First-principles data

formula	case	theory	remark	result
fragmentation of surface-bound Mo(NH$_{3}$)F into surface-bound MoF and NH$_{3}$ on the (001) face of beta-Mo$_{2}$N terminated by molybdenum and nitrogen	-	harmonic transition-state theory on RPBE//rev-vdW-DF2	the program warned about an electronic state	log10 k$_{b}$ (s⁻¹ per site, unit coverages) at 300 °C 6.8
reaction Al(C2H5)* + H* → Al* + C2H6* on Al-terminated θ-CuAl2(001)	-	harmonic transition-state theory on RPBE//rev-vdW-DF2	-	log10 k$_{b}$ (s⁻¹ per site, unit coverages) at 300 °C -4.5
bond-breaking step SiCl$_{2}$* → SiCl* + Cl* on silicon-precovered molybdenum (110), 14.3 Si nm⁻²	periodic surface cell of 1.12 square nanometres	harmonic transition-state theory on rev-vdW-DF2	this method missed its lab check on clean surfaces' barriers	log10 k$_{b}$ (s⁻¹ per site, unit coverages) at 300 °C 5.9; common logarithm of the reaction probability per molecule striking the surface from the gas at 300 °C 0.0
*SiI$_{2}$N(CH$_{3}$)$_{2}$ → *N(CH$_{3}$)$_{2}$ + *SiI$_{2}$ on the Si-terminated (10$\bar{1}$2) facet of NbSi$_{2}$	-	harmonic transition-state theory on rev-vdW-DF2	this method missed its lab check on barriers; the surface itself rearranges	log10 k$_{b}$ (s⁻¹ per site, unit coverages) at 300 °C 6.9